Simulation summary

ThSi2-type YSi2 (space group I41/amd), dilute Hf solute; r2SCAN meta-GGA (remark: it replaces Y); heat of solution at saturation 1.48 eV; change of volume -8.8 Å³ per solute atom
KZn2(BO3)Cl2 (space group R32), B vacancy; HSE06 hybrid DFT; transition level above valence band (-1/-2) 3.25 eV; transition level below conduction band (-1/-2) 2.34 eV; transition level above valence band (-2/-3) 4.74 eV; transition level below conduction band (-2/-3) 0.85 eV